Calculated properties

Li₂CdI₄ in P-42m, tetragonal was studied in PET-OMat-S (machine-learned potential), where its wavenumber of the lowest-lying optical phonon at the Brillouin zone centre (negative if imaginary) equals 39.38 1/cm.

Within r2SCAN, Fe₃GaSi₂ in P6/mmm, hexagonal is found to have a net magnetic moment μ of 0.0 μ_B/atom.

Within HSE06+D3(BJ), InSbS₃ in Cmc2₁, orthorhombic (uniaxially strained by -2.4% along [010]) is found to have a calculated VBM–CBM gap of 1.0 eV.

Within PET-OMAD-S (machine-learned potential), SrMgZn₂Ga₂ in P-3m1, trigonal is found to have a heat of formation of -0.3 eV/atom.

Within HSE06, Pt5GaP in P4/mmm (-3% uniaxial strain along [110]) is found to have a calculated VBM–CBM gap of 0.0 eV.

Within PBEsol, WN in Cm, monoclinic is found to have an electron-phonon coupling constant λ of 0.137 and an electronic MFP λ_e (T = 300 K) of 18.29 nm.

Sc₆S₂Se₂Te₅ in C2/m, monoclinic was studied in HISS, where its calculated smallest valence-to-conduction band gap at the same k-point equals 1.673 eV.

double perovskite Sr2AlTaO6 in Fm-3m was studied in GAM (remark: without LO-TO splitting), where its highest phonon wavenumber at q = 0 (without LO–TO splitting) equals 808 1/cm.

Within r2SCAN, Ag₂MnPbTe₄ in I-42m, tetragonal (at the lattice parameters of Ag₂HgPbTe₄) is found to have an average DOS within approximately ±0.2 eV of the Fermi level of 0.446 states/eV per atom, a spin polarization ratio near the Fermi energy of 18.60 % and a maximum local spin moment of 4.371 μB.

NaCl-type InAs was studied in LDA, where its average DOS within approximately ±0.2 eV of the Fermi level equals 0.579 states/eV per atom and its Fermi velocity averaged over the Fermi surface equals 8.597 10⁵ m/s.

Within HSEsol, BaPbCdO₂Br₂ in Cm, monoclinic is found to have a calculated VBM–CBM gap of 3.7 eV.

Within r2SCAN, Al₃NAs₂ in I-4m2, tetragonal (uniaxially strained by -1.5% along [110]) is found to have a cell volume per atom of 18 Å^3/atom.

Gd₃ScS in Pm-3m, cubic was studied in PBEsol, where its calculated density equals 6.354 g/cm3, its average nearest-neighbour interatomic distance equals 2.834 Å, its unit cell dimension a equals 5.234 Å and its ⟨d_NN⟩ (S site, 6-fold coordination) equals 2.617 Å.

FeAu₃ in Pmmn, orthorhombic was studied in AM05, where its calculated VBM–CBM gap equals 0.0 eV.

CdZn₂In₂O₆ in R3m, rhombohedral (pressure: 5 GPa) was studied in N12, where its cell volume per atom equals 13 Å^3/atom.

chalcopyrite CuAlSe₂ (biaxial ε_∥ = +2%, (100) plane) was studied in r2SCAN+D3(BJ), where its calculated smallest valence-to-conduction band gap at the same k-point equals 1.420 eV. When unstrained CuAlSe2 (chalcopyrite, I-42d) is measured, the band gap is 2.67 eV.